Calculated properties

[r2SCAN+rVV10] bare W(110), band of the symmetric Mo-F stretch of F bonded to Mo and W (mixed with the W-F stretch of F bonded to Mo and W; one mode per cell) at the reacting site after the step MoF6 → MoF5* + F*, 1.1 nm² cell (remark: the product may have lower forms): mean length of the stretching bonds = 2.067 Å, Cartesian force constant between the bond's two atoms (along the bond) = 7.7 eV/Å², share of the named motion in the band = 54 %
[r2SCAN meta-GGA] amorphous ternary oxide containing gallium and zinc in a mole ratio of 1 to 5, O atom (bonded to 4 Zn; 3.72 Å from the defect) at an O vacancy holding two H (charge 0; as two H on metals; the missing O was bonded to 4 Zn; nearest metals Zn at 2.0 Å, Zn at 2.1 Å, Zn at 2.4 Å, Zn at 2.8 Å and Zn at 2.9 Å) (remark: not checked against measurements; a learned potential made the glass; includes a lasting rearrangement of the glass; with the core hole its sign may differ): initial-state O 1s binding-energy shift (relative to its element's mean in the defect-free film) = -0.62 eV, initial-state O 1s binding-energy shift (relative to the same atom without the defect) = -0.05 eV
[HSEsol] OZn, vacancy–Ag complex (VZn–AgZn), lowest-energy configuration for each charge state (remark: not checked against measurements): lowest principal value of the elastic dipole (positive if it expands the crystal) (charge 0) = -3.3 eV, middle principal value of the elastic dipole (positive if it expands the crystal) (charge 0) = 5.0 eV, highest principal value of the elastic dipole (positive if it expands the crystal) (charge 0) = 6.5 eV
[harmonic transition-state theory on rev-vdW-DF2] reaction IrCl(CO)3* → IrCl(CO)2* + CO* on Si-terminated IrSi(011) (axes b < a < c) precovered with 3.8 N(CH3)2 per nm², lateral cell area: 1.57 nm² (remark: this method missed its lab check on clean surfaces' barriers; it may split as it lands; the saddle has no imaginary mode on a rigid slab; may be too fast, as any rise to the separated fragments isn't counted): log10 of the forward rate constant in s⁻¹ (200 °C) = 12.2, log10 of the forward rate constant in s⁻¹ (300 °C) = 12.3, log10 of the forward rate constant in s⁻¹ (400 °C) = 12.3
[HSE06 hybrid DFT] GaN, P–Ca complex (PN–CaGa), spin state with total moment 0 μB for defect charge +3 and 1 μB for defect charge +2, metastable form of the defect at charge +2 (remark: it has rearranged away from the named sites; one charge is never the lowest (negative U); the same atoms are lower as another defect): transition level above valence band (+3/+2) = 0.75 eV, transition level below conduction band (+3/+2) = 2.46 eV
[DFT (PBEsol)] Ru substituting for Ni at the coincidence interface of NiAl(110) with Ta-terminated WC-type TaN(0001), one solute atom per 1.51 nm², with TaN strained 1.5% and -0.6% to fit a 13:20 surface-cell match at 16.1° rotation (remark: the same calculation in r2SCAN missed its lab check; an idealized interface, with no sites tried inside the TaN; the conductor would break within itself first): Rice-Wang change in the work of separation per solute atom (negative if embrittling) (solute on the TaN fracture surface) = 1.17 eV
[binary-encounter-Bethe (BEB) theory on G0W0 levels//ωB97X-D3(BJ)] gaseous AlMe2(CH2SiMe3), name: dimethyl(trimethylsilylmethyl)aluminium (remark: not checked against measurements): total electron-impact ionization cross section at 10 eV = 0.105 Å², total electron-impact ionization cross section at 12 eV = 1.09 Å², total electron-impact ionization cross section at 15 eV = 3.96 Å², total electron-impact ionization cross section at 20 eV = 10.5 Å², total electron-impact ionization cross section at 30 eV = 19.2 Å², total electron-impact ionization cross section at 50 eV = 25.4 Å²
[r2SCAN+rVV10//rev-vdW-DF2] SiH3N(CH3)2 adsorbed on Si-terminated TaSi2(10-12) precovered with 11.8 Si per nm², 1.53 nm² cell (remark: the same calculation in rev-vdW-DF2 missed its lab check on clean surfaces; an adsorbed state may be short-lived; it binds differently on the clean surface): change in adsorption energy from the clean surface (positive if weaker) = 0.61 eV
[rev-vdW-DF2//r2SCAN+rVV10] otherwise hydrogen-covered germanium (001)-(2×1) surface, reaction SiH2CH3* + H* → SiH2* + CH4(g) (elimination from an adsorbed fragment; the group's CH3 leaves with the other site's H) at the two atoms of one dimer (Ge-SiH2CH3 and Ge-H), lateral cell area of 2.56 nm² (remark: not checked against measurements; the path's product lies well above the lowest): reverse barrier (from the adsorbed products) = 1.08 eV
[rev-vdW-DF2] decomposition of surface-bound SiH3Cl to surface-bound SiH2Cl and H on Si-terminated PtSi(011) (b < a < c) bearing an Pt precoverage of 17.7 per nm², lateral cell area: 1.58 nm² (remark: this method missed its lab check on clean surfaces' barriers; an adsorbed state may be short-lived; it may split as it lands; the path may rise further; only an estimate, as no saddle converged; further bonds break past the saddle; the top lies below the separated reactants or products): activation barrier from the adsorbed reactant = -0.07 eV
[r2SCAN+rVV10] α-cristobalite SiO2(101) surface with 4.9 single silanols/nm², etch step (*CH2)SiF(CH3)2 + HF(g) → *CH3 + SiF2(CH3)2(g) (HF breaking the last Si-C back bond), 1.63 nm² slab model: zero-point correction to the activation barrier (from the adsorbed state) = -0.10 eV, zero-point correction to the transition-state energy (relative to the separated reactants) = -0.01 eV, zero-point correction to the adsorption energy before reaction = 0.08 eV, zero-point correction to the reaction energy (from the separated reactants to the separated products) = 0.07 eV
[r2SCAN+rVV10] bulk crystalline FeCl2 (C2/m), etch reaction FeCl2(s) + 2 NH3(g) → FeCl2(NH3)2(g): overall reaction energy per atom removed = -0.02 eV